Computed values

compound	symmetry	case	method	remark	result
Pt2Au	P-3m1	(0001) surface, 20.9 Å film	PBEsol	-	density of states within about 0.2 eV of the Fermi energy 1.166 states/eV per atom
MgCd₃Sn₂O₈	Pm	-	PBEsol	-	bulk modulus 149 GPa
wolframite-type ScTaO₄	-	indium atom occupying a tantalum lattice site, substitution level 1/8	HSE06	-	a-axis length 4.802 Å; unit cell dimension b 5.725 Å; lattice parameter c 5.150 Å; ⟨d⟩ from the doped site to its 6 NNs 2.132 Å; atomic volume change ΔΩ/Ω0 1.554 %
B2AsP	P-4m2	-	HSE06	doubtful: it includes the strain energy of another functional's geometry	excess enthalpy over a mechanical mixture of F4̄3m BP and F4̄3m BAs 19.67 meV per atom
TlFeBr3	Pnma	(001) surface, 7.5 Å film	PBEsol	-	density of states within about 0.2 eV of the Fermi energy 0.746 states/eV per atom; spin polarization near the Fermi level -100 %; maximum atom-resolved spin moment 3.476 μB
YbAu₂Si₂	I4/mmm	(100) facet, 10.6 Å thick	HSE06	-	vacuum work function 4.43 eV
wolframite-type NiMoO₄	P2/c	(001) facet, 9.7 Å thick	BEEF-vdW	not the ground state; doubtful: it includes the strain energy of another functional's geometry	surface energy 0.84 J m-2
ZrTaNb₄N₆	P3m1	neutral tantalum antisite on the zirconium site, 48-atom supercell, referenced to the pure elements	HSE06	doubtful: it includes the strain energy of another functional's geometry	E_form 1.23 eV